First-principles data

Crystal, Space group, System, Theory, Remark, Lowest stable charge state [e]
tetragonal ordered AlSb0.5As0.5, "P-4m2, tetragonal", "Ag(Al) defect, ordered phase of the alloy", r2SCAN+rVV10 with HSE06 band edges, a charge may not be stable; a further charge may be stable, -2
monoclinic Al7BN8, "Cm, monoclinic", "Si(i) defect, ordered phase of the alloy", hybrid DFT (HSE06), a lower state may be missing; this method missed its lab check, -2
bixbyite Dy2O3, -, "Rh-for-Dy substitution, 8a site, CN = 6 (O), d_avg = 2.28 Å", DD-RSH-CAM, a charge may not be stable; a further charge may be stable, -4
luzonite-type Ga0.75Al0.25As, -, "Re(Ga) defect, ordered phase of the alloy", hybrid DFT (HSE06), a charge may not be stable, -1
rutile MgF2, -, Ru(i) defect, r2SCAN with HSE06 band edges, a lower state may be missing; a further charge may be stable, -2
YAG (Y3Al5O12), -, As(Y) defect, r2SCAN with HSE06 band edges, -, -2
rhombohedral BaTiO3, -, Ru(Ba) defect, DD-RSH-CAM, a further charge may be stable; the carriers may be the host's own; a charge may not be stable, -3
In3AlAs4, P-43m, "Pd on In's site, an ordered alloy", hybrid DFT (HSE06), -, -1
ordered Hf0.5Zr0.5O2, "P21, monoclinic", "Mn(Hf) defect, ordered phase of the alloy", hybrid DFT (HSE06), this method missed its lab check, -2
3R-MoS2, R3m, "I on S's site, on the 3a site with 3 Mo neighbours at a mean 2.40 Å", r2SCAN+rVV10 with HSE06 band edges, a charge may not be stable; this method missed its lab check, -1
alpha-quartz SiO2, "P3221, trigonal", Sc(Si) defect, hybrid DFT (HSE06), not checked against measurements, -1
antimonselite (Sb2Se3), -, Ru(i) defect, DD-RSH-CAM, a lower state may be missing; a further charge may be stable; this method missed its lab check, -2
cubic ordered Mg0.125Zn0.875Se, "F-43m, cubic", "Si(Se) defect, ordered alloy, 16e Wyckoff site, 4-fold Zn coordination, average bond length 2.47 Å", r2SCAN with HSE06 band edges, a further charge may be stable, -2
monoclinic HfO2, -, Mo(Hf) defect, hybrid DFT (HSE06), a charge may not be stable; a further charge may be stable, -4
cubic ordered ZnSe0.25S0.75, "P-43m, cubic", "Ta(Zn) defect, ordered phase of the alloy", hybrid DFT (HSE06), a charge may not be stable, -1
cubic ordered In0.25Al0.75As, "P-43m, cubic", "Au(Al) defect, ordered phase of the alloy", DD-RSH-CAM, -, -2
cubic SrTiO3, Pm-3m, Ca on Sr's site, hybrid DFT (HSE06), -, 0.00
monoclinic ordered Sc0.125Al0.875N, "Cm, monoclinic", "Ir(Sc) defect, ordered phase of the alloy", hybrid DFT (HSE06), a charge may not be stable, -4
wurtzite BeO, -, Se(O) defect, r2SCAN with HSE06 band edges, a further charge may be stable; the carriers may be the host's own, -2
cubic ordered Mg0.25Zn0.75Se, "P-43m, cubic", "Pd(i) defect, ordered phase of the alloy", r2SCAN with HSE06 band edges, a lower state may be missing, 0.00
zircon (ZrSiO4), -, Mn(Si) defect, r2SCAN with HSE06 band edges, this method missed its lab check, -2
cubic ordered AlSb0.125As0.875, "F-43m, cubic", "Pb(Al) defect, ordered alloy, 16e Wyckoff site, 4-fold As coordination, average bond length 2.48 Å", r2SCAN with HSE06 band edges, a charge may not be stable; this method missed its lab check, -1
ferroelectric LiTaO3, -, Ag(Ta) defect, DD-RSH-CAM, a further charge may be stable, -4
tetragonal ordered Ga0.5Al0.5Sb, "P-4m2, tetragonal", "Mo(i) defect, ordered phase of the alloy", r2SCAN+rVV10 with HSE06 band edges, a lower state may be missing, 0.00
tetragonal PbTiO3, -, Pd(i) defect, hybrid DFT (HSE06), a lower state may be missing; a further charge may be stable; this method missed its lab check, 0.00
alpha-quartz GeO2, -, Pt(Ge) defect, r2SCAN with HSE06 band edges, a charge may not be stable, -3
cubic ordered In0.25Al0.75P, "P-43m, cubic", "Ta(i) defect, ordered phase of the alloy", DD-RSH-CAM, a lower state may be missing; this method missed its lab check, -1
beta-Ga2O3, C2/m, interstitial C, hybrid DFT (HSE06), a lower state may be missing; this method missed its lab check, -2
cubic La2O3, -, "W(La) defect, Wyckoff 24d, CN = 6 (O), d_avg = 2.45 Å", r2SCAN with HSE06 band edges, a charge may not be stable, -2
trigonal YOF, -, Sc(Y) defect, r2SCAN with HSE06 band edges, the carriers may be the host's own; a charge may not be stable; a further charge may be stable, -2
cubic CeO2, -, Ti(i) defect, r2SCAN with HSE06 band edges, a lower state may be missing; a further charge may be stable, 1
monoclinic BiSbTe3, "P2/m, monoclinic", "Ga(Bi) defect, ordered phase of the alloy", hybrid DFT (HSE06), a further charge may be stable; a charge may not be stable; a lower state may be missing; this method missed its lab check, -2